compound & space group & system & theory & remark & result \\
\hline
OH-terminated amorphous SiO$_2$ (4.1 OH nm⁻²) & - & band of the rock of CH3 bonded to Si (2 modes per cell) at the reacting site after the step O-H* + SiMe2(NMe2)2 → O-SiMe(NMe2)2* + CH4, 1.5 nm² cell & rev-vdW-DF2 & such values missed their lab check in r2SCAN+rVV10; one small patch, and a learned potential made the glass; the product may have lower forms & intensity-weighted ⟨ν̃_harm⟩ 786 cm⁻¹ \\
otherwise H-passivated Ge(001)-(2×1) surface & - & band of the umbrella of SiH3 bonded to Ge (2 modes per cell) at the reacting site after the step Si2H6(g) → SiH3* + SiH3* (at the two atoms of one dimer (bare Ge and bare Ge)), 2.6 nm² cell & rev-vdW-DF2 & the product may have lower forms & intensity-weighted ⟨ν̃_harm⟩ 820 cm⁻¹ \\
wurtzite AlN & P63mc & interstitial H next to interstitial N, charge -2, Cs symmetry, local vibrational mode: the highest of 4 & RPBE at r2SCAN's lattice & - & harmonic wavenumber for a supercell of 72 lattice sites with single-k-point sampling 1786 cm⁻¹ \\
zircon-type ZrSiO$_4$ & - & vacancy–H complex ($\mathrm{V_{O}}$–$\mathrm{H_{i}}$), charge -1, C1 symmetry, local vibrational mode: the highest of 2 & RPBE at r2SCAN's lattice & - & harmonic wavenumber 1455 cm⁻¹ \\
2H-tungsten(IV) sulfide & - & interstitial H ($\mathrm{H_{i}}$), 2H polytype, at the measured lattice, charge +1, D3h symmetry, local vibrational mode: the 2nd highest of 3 & r2SCAN & - & harmonic wavenumber 744 cm⁻¹; harmonic LVM frequency ω after D-for-H substitution at the defect 542 cm⁻¹ \\
clean Si0.25Ge0.75(001)-2×1 & - & band of the symmetric Ge-H stretch of GeH3 bonded to Si (one mode per cell) at the reacting site after the step GeH4(g) → GeH3* + H* (at the two atoms of one dimer (bare Si and bare Si)), 2.5 nm² cell & rev-vdW-DF2 & the product may have lower forms & harmonic wavenumber 2024 cm⁻¹ \\
GaN(10-10), with one OH on each top Ga and one H on each top N & - & band of the antisymmetric Ga-N stretch of NH bonded to three Ga (mixed with the skeletal bend at NH bonded to three Ga; skeletal bend at Ga bonded to three N and O; 11 modes per cell), 1.0 nm² cell & rev-vdW-DF2 & less sure, as it couples to atoms that were held & intensity-weighted ⟨ν̃_harm⟩ 576 cm⁻¹ \\
hydroxylated α-Al$_2$O$_3$(0001) with a bridging OH density of 15.3 nm⁻² & - & band of the Hf-O stretch of O bonded to two Al and Hf (mixed with the skeletal bend at Al bonded to six O; Al-O stretch of O bonded to two Al and Hf; one mode per cell) at the reacting site after the step O-HfCl3* + H2O → O-HfCl2(OH)* + HCl (earlier: HfCl4 binds at O-H and loses Cl as HCl), 1.4 nm² cell & PBEsol & such values missed their lab check in r2SCAN+rVV10; the product may have lower forms & harmonic wavenumber 754 cm⁻¹ \\
fully passivated Si(100)-2×1 with one OH on each dimer atom along one side of the row and one H on each along the other & - & band of the Si-O stretch of OH bonded to Si (2 modes per cell) at the reacting site before the step O-H* + Hf(NEtMe)4 → O-Hf(NEtMe)3* + HNEtMe, 1.2 nm² cell & PBEsol & - & intensity-weighted ⟨ν̃_harm⟩ 797 cm⁻¹ \\
c-diindium trioxide & - & C–W complex ($\mathrm{C_{O}}$–$\mathrm{W_{In}}$), charge +1, C1 symmetry, local vibrational mode: the 2nd highest of 2, mostly of atoms other than the defect's C & PBEsol at r2SCAN's lattice & its lab check passed, but had no case like this; may lie within the host's longitudinal optical band & harmonic wavenumber 648 cm⁻¹ \\
hafnium(IV) oxide (HfO$_2$) & No. 29 & Si–H complex ($\mathrm{Si_{Hf}}$–$\mathrm{H_{i}}$), charge +1, C1 symmetry, local vibrational mode: the 2nd highest of 2, a bend or wag of H across its bond to O & RPBE at r2SCAN's lattice & - & harmonic wavenumber 1214 cm⁻¹ \\
4H-carborundum & No. 186 & Al–H complex ($\mathrm{Al_{Si}}$–$\mathrm{H_{i}}$), 4H polytype, charge 0, Cs symmetry, local vibrational mode: the highest of 4, mainly a stretch of C-H & HSE06 at r2SCAN's lattice & rough, as the stretch pulls hard on its neighbours & harmonic wavenumber 2971 cm⁻¹ \\